compound, space group, system, theory, remark, result
In3AlS6, Cm, at 2 GPa, r2SCAN+D3(BJ), -, volume 21.4 Å³/atom
SnPb3STeSe2, Pmm2, -, HSE06, "doubtful: the k-points may have missed a band edge, or a crossing of bands", calculated band gap 0.53 eV
Ga2TeS, P6_3mc, -, HSE06+D3, -, calculated band gap 1.46 eV
MoWO6, Pma2, -, HSE06, -, density 5.583 g/cm³; mean distance to the nearest neighbour 1.766 Å; lattice constant a 7.355 Å; lattice constant b 7.710 Å; lattice constant c 3.942 Å; mean distance from W to its 6 nearest neighbours 1.937 Å
MgYSn2, P4/mmm, -, r2SCAN, -, density of states within about 0.2 eV of the Fermi level 0.435 states/eV per atom; mean Fermi velocity 7.467 10⁵ m/s
Mg6IrAg2, P-3m1, -, r2SCAN, -, formation energy -0.16 eV/atom
Li6SbO5I, F-43m, -, vdW-DF2, -, bulk modulus 51 GPa
SrHgAsI, R-3m, -, optB88-vdW, without LO-TO splitting, highest zone-center phonon 161 cm-1